Calculated properties

## K3TlCr2O8 (P-3m1)
r2SCAN results
electrons per atom (filled shells, Cr 3d): 3.9
band centre from the valence band top (filled shells, Cr 3d): -3.85 eV
electrons per atom (filled shells, O 2p): 4.8
band centre from the valence band top (filled shells, O 2p): -2.28 eV

## La18Co28In3 (I4/mmm)
r2SCAN results
log moment slope with log volume: 0.74
hydrostatic bulk modulus: 71.2 GPa

## Mn5Si (P4/mmm)
r2SCAN results
mean Bader charge (Mn): 0.06 e
mean Bader charge (Si): -0.29 e

## Ba4Au3Al (Pmm2)
r2SCAN results
calculated band gap with spin-orbit coupling: 0.00 eV